Computed values

Formula; System; Functional; Remark; Isotropic ⁶⁹Ga hyperfine coupling a [MHz]; Axial ⁶⁹Ga hyperfine coupling b (A∥ = a + 2b) [MHz]
GaN; Be substitutional on Ga paired with a vacancy on the Ga sublattice, charge -2, spin 1, about C1 symmetry, nucleus: Ga with 4 N at 1.92 to 1.95 Å, 3.94 Å from the atom with the most spin; r2SCAN on HSE06 geometries; "the isotropic part lacks core polarization; in a test radical the isotropic part was over 25% off the all-electron value"; -49.6; 1.53